[r²SCAN+rVV10 with HSE06 band edges] Fm-3m Co(100) on F-43m ZnSe(100) (remark: this method failed a lab check: a barrier's change between two metals on one substrate): electron barrier height = 1.42 eV, hole barrier height = 0.926 eV [measured: Co on ZnSe: Schottky barrier for electrons = 1.72 eV]